Simulation summary

Ni2CuSn4 (R-3m), (10-11) surface, 3.6 Å film by DFT-r2SCAN -> mean density of states in a window of roughly ±0.2 eV centred on EF 0.655 states/eV per atom
orthorhombic V3B4 (No. 71) by HISS -> mean density of states in a window of roughly ±0.2 eV centred on EF 0.275 states/eV per atom
CuWTa2, (110)-oriented slab, thickness: approx. 9 Å by LDA (VWN) -> mean density of states in a window of roughly ±0.2 eV centred on EF 0.827 states/eV per atom
orthorhombic Rh4Ir5 (No. 71) by r2SCAN+SOC -> mean density of states in a window of roughly ±0.2 eV centred on EF 0.999 states/eV per atom
Zr2CuZn6 (P-3m1), (0001) surface, 11.0 Å film by HSEsol+SOC -> mean density of states in a window of roughly ±0.2 eV centred on EF 0.657 states/eV per atom
orthorhombic Zr2ScMg (110) surface (No. 25), 7.7 Å slab by DFT (LDA) -> mean density of states in a window of roughly ±0.2 eV centred on EF 1.430 states/eV per atom
tetragonal PtCoW2 (100) surface (No. 139), 5.6 Å slab by DFT-PBEsol (remark: doubtful) -> mean density of states in a window of roughly ±0.2 eV centred on EF 1.120 states/eV per atom
orthorhombic Ni5PdFe6 (010) surface (No. 65), 5.3 Å slab by HSE12s (remark: doubtful: the cells may be in different spin or electronic states, so their differences needn't come from the stated change) -> mean density of states in a window of roughly ±0.2 eV centred on EF 0.180 states/eV per atom, spin polarisation in the vicinity of the Fermi level 39.02 %, highest spin magnetic moment among all atomic sites 3.491 Bohr magnetons
Sr2LaAg6, (10-10) film, about 14 Å thick ({11-20} on the underlying hexagonal axes), with Au for the outermost Ag by DFT-HSE06 (remark: doubtful) -> mean density of states in a window of roughly ±0.2 eV centred on EF 0.383 states/eV per atom
monoclinic SnCuPt4 (010) surface (No. 12), 9.4 Å slab by r2SCAN+SOC -> mean density of states in a window of roughly ±0.2 eV centred on EF 0.627 states/eV per atom
hexagonal NiHf2AsP (10-10) surface (No. 194), 6.5 Å slab by HISS -> mean density of states in a window of roughly ±0.2 eV centred on EF 0.193 states/eV per atom
tetragonal Cu2La2Mg (No. 127) by DFT-PBEsol -> mean density of states in a window of roughly ±0.2 eV centred on EF 0.931 states/eV per atom
MnTa, (110)-oriented slab, about 13 Å thick, with ruthenium in place of the outermost manganese by HSE12 -> mean density of states in a window of roughly ±0.2 eV centred on EF 0.294 states/eV per atom
AuSb (Fm-3m) by r2SCAN+SOC -> mean density of states in a window of roughly ±0.2 eV centred on EF 0.461 states/eV per atom, ⟨vF⟩ 12.77 10⁵ m/s
Heusler AlNi2Ta (110) surface, 8.4 Å slab by r2SCAN+rVV10 -> mean density of states in a window of roughly ±0.2 eV centred on EF 0.682 states/eV per atom
Mn2AlSi (I4/mmm), (100) surface, 3.7 Å film by DFT-r2SCAN (remark: doubtful) -> mean density of states in a window of roughly ±0.2 eV centred on EF 0.512 states/eV per atom, spin polarisation in the vicinity of the Fermi level -67.52 %
orthorhombic In2Te (010) surface (No. 63), 12.9 Å slab by MS0 -> mean density of states in a window of roughly ±0.2 eV centred on EF 0.360 states/eV per atom
tetragonal Fe2SrP2 (101) surface (No. 139), 3.6 Å slab by DFT-HSE06 -> mean density of states in a window of roughly ±0.2 eV centred on EF 0.178 states/eV per atom, spin polarisation in the vicinity of the Fermi level 46.25 %, highest spin magnetic moment among all atomic sites 2.622 Bohr magnetons
Ta5Mo3 (C2/m), (010) surface, 4.8 Å film by HISS -> mean density of states in a window of roughly ±0.2 eV centred on EF 0.435 states/eV per atom
C40 TiSi2 (0001) surface (No. 180), 8.7 Å slab by DFT-PBEsol -> mean density of states in a window of roughly ±0.2 eV centred on EF 0.490 states/eV per atom
orthorhombic PtScGe (001) surface (No. 62), 3.7 Å slab by HSE03 -> mean density of states in a window of roughly ±0.2 eV centred on EF 0.546 states/eV per atom
monoclinic Al2La8Ge (001) surface (No. 12), 13.4 Å slab by r2SCAN+SOC -> mean density of states in a window of roughly ±0.2 eV centred on EF 0.945 states/eV per atom
tetragonal AlCu2Ni (No. 119) by DFT-PBEsol -> mean density of states in a window of roughly ±0.2 eV centred on EF 0.428 states/eV per atom, ⟨vF⟩ 6.541 10⁵ m/s, isotropic shear modulus μ (Hill approximation) 60.98 GPa, VRH Young's modulus 163.4 GPa, second-order elastic constant C11 211.5 GPa, second-order elastic constant C12 140.3 GPa
hcp Ca (0001) surface, 16.0 Å slab by DFT-HSE06 -> mean density of states in a window of roughly ±0.2 eV centred on EF 1.004 states/eV per atom
hexagonal Nb2CSi (11-20) surface (No. 194), 6.4 Å slab by DFT-r2SCAN -> mean density of states in a window of roughly ±0.2 eV centred on EF 0.475 states/eV per atom
Y2ZnIn, (110) film, about 8 Å thick, with Al for the outermost In by DFT-r2SCAN -> mean density of states in a window of roughly ±0.2 eV centred on EF 0.802 states/eV per atom
tetragonal BiUTe (100) surface (No. 129), 8.7 Å slab by PBEsol+D4 -> mean density of states in a window of roughly ±0.2 eV centred on EF 2.701 states/eV per atom, spin polarisation in the vicinity of the Fermi level 85.48 %, highest spin magnetic moment among all atomic sites 2.399 Bohr magnetons
PdGaF6 (P-1) by MS-PBEl -> mean density of states in a window of roughly ±0.2 eV centred on EF 0.589 states/eV per atom
hexagonal Hg2La (No. 191) by rev-vdW-DF2 -> mean density of states in a window of roughly ±0.2 eV centred on EF 0.800 states/eV per atom, ⟨vF⟩ 5.120 10⁵ m/s
tetragonal Ni7HfAs2 (No. 139) by DFT-HSE06 -> mean density of states in a window of roughly ±0.2 eV centred on EF 0.358 states/eV per atom
cubic Zn2Ti3O (001) surface (No. 213), 5.1 Å slab by DFT-HSE06 -> mean density of states in a window of roughly ±0.2 eV centred on EF 0.556 states/eV per atom
tetragonal InNi2La2 (No. 127) by DFT-PBEsol -> mean density of states in a window of roughly ±0.2 eV centred on EF 0.657 states/eV per atom